- Hf2ZrN2 (space group R-3m): rev-vdW-DF2 V/N 14.1 A^3/atom
- Si2S (space group Cmcm), at 2 GPa: r2SCAN+rVV10 V/N 20.2 A^3/atom